Calculated properties

At the r2SCAN level, O on the C site in trigonal ZrHfC (P3m1) (1 out of 9) shows a density of states within about 0.4 eV of the Fermi level of 0.716 states/eV per atom.
According to optB88-vdW, CrCo5 (Cm) (remark: doubtful) has a magnetic moment of 0.68 μB per atom.